Computed values

crystal & space group & case & functional & vibrational energy ħω of B in the fixed host (lower of two modes across the path) [meV] & vibrational energy ħω of B in the fixed host (higher of two modes across the path) [meV] \\
\hline
CoSi$_2$ & Fm-3m, #225 & B interstitial migration, kick-out geometry at rest (B replaces Co, which is ejected), at the highest saddle point of 3D diffusion, nearest neighbours 2 Co + 3 Si, Si host atoms relaxed off their sites & DFT (r2SCAN) & 56 & 113 \\